Simulation summary

Q: What does r2SCAN+rVV10 give for a shorted capacitor of tetragonal (P4mm) BaTiO3 (001) between Rh(001) electrodes (17 cation planes thick, ending in BaO, fcc Rh strained to fit the film, abrupt single-domain model) (remark: not checked against measurements)?
A: The normal component of the zero-field polarisation for the structure at the film's mid-thickness is 37.4 μC/cm2, the mid-film electric displacement is 38.0 μC/cm2, the out-of-plane strain at the film centre with respect to bulk constrained to the same in-plane lattice is 0.4 % and the mean out-of-plane polar cation–anion displacement δz in the bulk crystal is 0.14 angstrom.

Q: What does HISS give for a hafnium–vacancy defect pair (Hf_Si–V_O) in α-quartz silicon(IV) oxide (P3221) (overall spin moment 0 μB when the defect charge is +2, 1 μB when it is +1, metastable arrangement when it is +1) (remark: it has rearranged away from the named sites; one charge is never the lowest (negative U); an unsure charge correction; such values missed their lab check)?
A: The E_rel (q = +2, from the q = +1 geometry) is 1.44 eV and the E_rel (q = +1, from the q = +2 geometry) is 2.35 eV.

Q: What does r2SCAN+rVV10 give for a free-standing (001) film of 4 cation layers cut from polar orthorhombic (Pca21) HfO2 (polar axis c, bare, faces named by its polarization as cut) (remark: not checked against measurements; the film left that phase as it relaxed, and what it became depends on the search)?
A: The slab energy in excess of the bulk crystal divided by the total area of both surfaces is 1.956 J m⁻², the E_rel (reference: bulk monoclinic P21/c) is 844.3 meV per cation and the vacuum level on the side the polarization points toward minus that on the opposite side is 0.00 eV.

Q: What does ωB97M-V/SMD//B3LYP-D4 give for the aqueous cleavage of the Si-N bond of SiF-NH at a corner of the cage Si4(NH)6, whose other corners bear H (a cluster model of silicon nitride) by water (helped by H3PO4) (3 further explicit waters, etchant at 1 mol/L, associative path) (remark: this method missed its lab check)?
A: The Gibbs energy change ΔG for forming the prereaction complex from the separated reactants at 25 °C is 13.0 kJ/mol, the G_rel of the 1st TS (forming Si–O bond, 25 °C, zero at separated reactants) is 23.0 kJ/mol, the Gibbs energy change from the separated reactants to the first intermediate (adduct) at 25 °C is 5.2 kJ/mol, the ΔG(IM2) relative to isolated reactants (adduct, T = 25 °C) is -11.0 kJ/mol, the Gibbs energy ΔG at 25 °C of the third intermediate (an adduct) referenced to infinitely separated reactants is -40.3 kJ/mol and the fourth transition-state free energy with respect to infinitely separated reactants (silicon–nitrogen bond cleavage, 25 °C) is -34.8 kJ/mol.

Task: estimate the DFT (r2SCAN) result for an O-site vacancy near the SiO2 (nitrided)/SiC (4H, polar faces) interface (4.3 Å into the amorphous SiO2 from interface 2, the C face, (000-1), of 4H-SiC against nitrided SiO2, at a site bonded to 2 Si, Fermi level at the VBM of 4H-SiC, against O2 molecules) (remark: one site in one model; not converged with the cell's size; not checked against measurements).
Answer: formation energy for a defect charge of +2 6.39 eV

Q: What does DFT (r2SCAN) give for layered hexagonal AlN doped with 16.7 cat% Lu, held flat (εxx = εyy = -2% referred to the wurtzite phase's (0001) plane, one SQS realization, Al40Lu8N48) (remark: not checked against measurements)?
A: The ΔE relative to the wurtzite film is 537.0 meV per formula unit.

Task: estimate the r2SCAN with a full core hole result for an O atom (neighbours Ga at 1.82 Å (which has 4 O), In at 2.06 Å (4 O), In at 2.24 Å (5 O); 3.21 Å from the defect) at an O vacancy (charge +2; the missing O was bonded to 2 Ga and 1 Zn; nearest metals Zn at 2.1 Å, Ga at 2.7 Å, Ga at 2.9 Å, Ga at 3.3 Å and Ga at 3.3 Å) in amorphous In-Ga-Zn oxide (In:Ga:Zn = 1:2:1) (remark: such values missed their lab check; a learned potential made the glass; includes a lasting rearrangement of the glass).
Answer: O K-edge XANES onset shift (same atom, with defect minus without) -0.46 eV and shift in the center of gravity of the O K-edge absorption relative to the same atom without the defect 0.45 eV

Task: estimate the DD-RSH-CAM result for Si on Se's site in 2H-MoSe2 (P63/mmc) (remark: a further charge may be stable; a charge may not be stable).
Answer: lowest stable charge state -1 e

Task: estimate the scalar-relativistic ωB97M-V result for the Se–Te pair (neutral atoms, isolated) (lowest electronic state found, head-on collision, vs. center-of-mass energy) (remark: not checked against measurements).
Answer: closest-approach distance at 1 eV 1.892 angstrom, closest-approach distance at 3 eV 1.824 angstrom, closest-approach distance at 10 eV 1.671 angstrom, closest-approach distance at 30 eV 1.460 angstrom, closest-approach distance at 100 eV 1.173 angstrom and closest-approach distance at 300 eV 0.919 angstrom

Q: What does r2SCAN+rVV10 give for the reaction Si3H8(g) + H* → SiH3* + Si2H6(g) (exchange with a surface group; the molecule's Si atom gives one of its own H atoms to the leaving group, and takes the surface's) at a surface Si atom on H-covered Si(001)-2×1, with one C atom just under the site (2.36 nm² cell)?
A: The Si–Si distance for the bond formed in the reaction, in the product is 2.35 angstrom and the r(Si-H), bond formed, in the product geometry is 1.49 angstrom.

Q: What does B2GP-PLYP-D3(BJ)//ωB97X-D3(BJ) give for the gas-phase dissociation Ru(EtCp)(CO) → Ru(CO) + EtCp (remark: not checked against measurements)?
A: The bond dissociation energy D_0 is 3.81 eV.

Q: What does DFT-PBEsol give for wurtzite AlN with Hf on 6.25% of the cation sites and compensating vacancies on 2.08% of the cation sites ((0001) film at +3% biaxial strain, one quasi-random Al44Hf3N48 cell) (remark: not checked against measurements)?
A: The √(C33^D/ρ) is 8.55 km/s.

Task: estimate the HSE06 on r2SCAN geometries result for an O atom (bonded to 2 Ga and 2 Zn; 3.01 Å from the defect) at an O vacancy holding two H (charge +2; as one H on metal and a hydroxyl; the missing O was bonded to 2 Ga and 1 Zn; nearest metals Ga at 1.8 Å, Ga at 1.9 Å, Zn at 2.3 Å, Zn at 2.7 Å and Zn at 3.6 Å) in amorphous gallium zinc oxide with an atomic Ga:Zn ratio of 1:2 (remark: such values missed their lab check; a learned potential made the glass).
Answer: ¹⁷O NMR quadrupolar coupling parameter C_Q 2.72 MHz

Task: estimate the r2SCAN+rVV10 result for WF6 adsorbed on germanium (100)-(2×1) terminated with one H per dimer atom (intact molecule, surface coverage 0.78 nm^-2) (remark: not checked against measurements; the gap nearly closes, so it's sensitive to the cell and method).
Answer: ΔE_ads (negative means binding) -0.35 eV

Task: estimate the CCSD(T)//ωB97X-D3(BJ) result for the gas-phase ion-pair formation e⁻ + nBuOH → nPr⁺ (rearranged) + CH2OH⁻ + e⁻ (parent molecule: 1-butanol) (remark: not checked against measurements).
Answer: reaction threshold energy from thermochemistry at 0 K 11.12 eV

Q: What does r2SCAN+rVV10//rev-vdW-DF2 give for iPr-amd adsorbed on Si-terminated NiSi2(111) (iPr-amd: N,N'-diisopropylacetamidinate) (remark: the same calculation in rev-vdW-DF2 missed its lab check)?
A: The formation energy taking CH4(g), NH3(g) and H2(g) as reference states is 6.15 eV.

Task: estimate the harmonic transition-state theory on optB88-vdW//rev-vdW-DF2 result for the reaction Mo(acac)* + O* → Mo* + CH3C(O)2CHC(CH3)O* on Mo(110) (acac: acetylacetonate) (remark: the same calculation in rev-vdW-DF2 missed its lab check on barriers; only an estimate, as no saddle converged).
Answer: log10 of the site-normalized forward rate constant in s⁻¹ at unit coverages, 200 °C -1.6, log10 of the site-normalized forward rate constant in s⁻¹ at unit coverages, 300 °C 0.8, log10 of the site-normalized forward rate constant in s⁻¹ at unit coverages, 400 °C 2.5 and log₁₀(k_−1/s⁻¹), reverse step, per site with θ = 1 for each reacting adsorbate, T = 300 °C 11.8

Task: estimate the r2SCAN-D4//ωB97X-D3(BJ) result for the bimolecular gas-phase abstraction step SiH3 + MoF5 → SiH3F + MoF4 (remark: the same calculation in ωB97M-V missed its lab check on transition metals' reaction enthalpies).
Answer: ΔHr(T = 298 K) -183.7 kJ/mol

Task: estimate the DFT (r2SCAN) result for an iodine interstitial defect (I_i) in elemental rhodium (Fm-3m) (energetically preferred site, I with 6 neighboring Rh).
Answer: shortest I-Rh interatomic distance 2.35 angstrom and distance from I to the nearest ideal Rh lattice site 1.90 angstrom

Task: estimate the ωB97M-V/SMD//B3LYP-D4 result for the fourth transition state in the aqueous cleavage of the Si-O bond of Si(OSiH3)(OH)2-OSiH3 (a cluster model of SiO2) by water (helped by acetic acid) (3 further explicit waters, etchant at 1 mol/L, associative path; at this point: Si-O breaks).
Answer: Wiberg bond index (WBI) for the Si-O bond to the departing group 0.20, IAO atomic charge at the Si centre 1.91 e and intrinsic atomic orbital (IAO) charge of the departing oxygen -0.87 e

Task: estimate the transition-state theory on PBE0-D3(BJ) on r2SCAN+rVV10 geometries result for one NH3 molecule in hydrogenated amorphous silicon, with 10% H (modelled as H12Si108) (remark: not checked against measurements; a learned potential made the glass; may hold only below about 10^-5 Pa; for the intact gas, which may also react with the glass; uncertain by an order of magnitude or more; a real film may be far more permeable; in some cells the gas only turns or shifts at the saddle, or the barrier is only a lower bound for its path, or a lower path may be missing, or the top is approximate, as no saddle converged, or what the saddle joins is unconfirmed, or another electronic state may be lower).
Answer: base-10 logarithm of the dilute-gas permeability P in mol/(m s Pa) at 25 °C, median across 5 cells -59.9

Task: estimate the r2SCAN + T-matrix and Boltzmann transport result for a nitrogen-on-oxygen substitution (N_O) in beta-gallium sesquioxide (threefold-coordinated O site with two tetrahedral Ga neighbors, -1 charge state, free-carrier scattering neglected, defect concentration 1×10²⁰ cm⁻³) (remark: this method missed its lab check on dopants that give free carriers; the longest shear waves are probably too slow).
Answer: mean rate of pure mass-difference scattering of phonons by defects at 1 THz 6e-05 ns⁻¹

Q: What does ωB97M-V/SMD//B3LYP-D4 give for Ge-H scission by HF2⁻ (aq., Ge(GeH3)2(SiH3)-H cluster for SiGe) (microsolvated by 3 additional H2O, c(etchant) = 1 mol/L, direct path without an adduct) (remark: this method missed its lab check)?
A: The electronic complexation energy (reactant complex minus separated reactants) is -26.4 kJ/mol, the electronic energy of the transition state relative to the separated reactants (Ge-F forms, Ge-H breaks and H transfer) is 80.5 kJ/mol and the relative electronic energy of the product complex (separated reactants set to zero) is -14.8 kJ/mol.

Task: estimate the CCSD(T)//PBE0-D3(BJ) result for the gas-phase reaction GaEt3(NH2Me) → GaEt3 + MeNH2.
Answer: bond-breaking enthalpy at 298 K 84.4 kJ/mol